{"compound": "AgSbF6", "space_group": "Ia-3", "method": "DFT (r2SCAN)", "energy separation between the two highest valence bands [eV]": 0.00}
{"compound": "CsUO2(SeO3)Cl", "space_group": "P21/c", "method": "DFT (r2SCAN)", "energy separation between the two highest valence bands [eV]": 0.00}
{"compound": "Ge3SiTe4", "space_group": "Pmn21", "method": "r2SCAN+rVV10", "energy separation between the two highest valence bands [eV]": 0.00}
{"compound": "TaON", "space_group": "C2/m", "method": "DFT (r2SCAN)", "energy separation between the two highest valence bands [eV]": 0.31}
{"compound": "Rb4AuHCl2", "space_group": "P2/m", "method": "r2SCAN+rVV10", "energy separation between the two highest valence bands [eV]": 0.71}
{"compound": "C15H14N4O", "space_group": "P-1", "method": "r2SCAN+rVV10", "energy separation between the two highest valence bands [eV]": 0.01}
{"compound": "rubidium cadmium rhodium bromide (RbCdRhBr6)", "space_group": "P312", "method": "r2SCAN+rVV10", "energy separation between the two highest valence bands [eV]": 0.01}
{"compound": "Ti3O3N2", "space_group": "Cm", "method": "DFT (r2SCAN)", "energy separation between the two highest valence bands [eV]": 0.05}
{"compound": "barium praseodymium protactinium sulfide (Ba2PrPaS6)", "space_group": "P21/c", "method": "r2SCAN+rVV10", "energy separation between the two highest valence bands [eV]": 0.00}
{"compound": "magnesium zinc telluride (MgZnTe2)", "space_group": "Pmn21", "method": "r2SCAN+rVV10", "energy separation between the two highest valence bands [eV]": 0.00}
{"compound": "yttrium niobium sulfide (YNb3S6)", "space_group": "P63/mcm", "method": "DFT (r2SCAN)", "energy separation between the two highest valence bands [eV]": 0.17}
{"compound": "Zr2Pd2AlSb", "space_group": "I-42d", "method": "DFT (r2SCAN)", "energy separation between the two highest valence bands [eV]": 0.00}
{"compound": "hedyphane (Ca2Pb3(AsO4)3Cl)", "method": "DFT (r2SCAN)", "energy separation between the two highest valence bands [eV]": 0.00}
{"compound": "RbTl2Sn2Cl7", "space_group": "Imm2", "method": "r2SCAN+rVV10", "energy separation between the two highest valence bands [eV]": 0.30}
{"compound": "NaSb(SO4)2", "space_group": "C2/m", "method": "DFT (r2SCAN)", "energy separation between the two highest valence bands [eV]": 1.03}
{"compound": "NdMoO4Cl", "space_group": "Pbam", "method": "DFT (r2SCAN)", "energy separation between the two highest valence bands [eV]": 0.00}